DFT results

* reaction Ni(tmeda)(C2H5)Cl* → Ni(tmeda)(C2H4)Cl* + H* on Al-terminated Ni2Al3(10-11), tmeda: tetramethylethylenediamine: harmonic transition-state theory on r2SCAN+rVV10//rev-vdW-DF2 (remark: the same calculation in rev-vdW-DF2 missed its lab check on barriers; a bond is so stretched that an adsorbate may be little more than its pieces; a pose with a barely broken bond is lower; further bonds break past the saddle) decadic logarithm of the forward rate coefficient in s⁻¹ at 200 °C -1.6, decadic logarithm of the forward rate coefficient in s⁻¹ at 300 °C 1.0, decadic logarithm of the forward rate coefficient in s⁻¹ at 400 °C 2.7
* the reaction Al(CH3CH(CH2)CH3)3* → Al(CH3CH(CH2)CH3)2* + CH3CH(CH2)CH3* on Al-terminated θ-CuAl2(001) precovered with 7.1 Cl per nm², 1.83 nm² cell: harmonic transition-state theory on RPBE//rev-vdW-DF2 (remark: the surface itself rearranges; it may split as it lands; the layer rearranges into a higher form than its reference, and a lower one may exist; may be too fast, as any rise to the separated fragments isn't counted; the reactant is unbound in this method, so this means little) decadic logarithm of the forward rate coefficient in s⁻¹ at 200 °C -11.3, decadic logarithm of the forward rate coefficient in s⁻¹ at 300 °C -7.4, decadic logarithm of the forward rate coefficient in s⁻¹ at 400 °C -4.7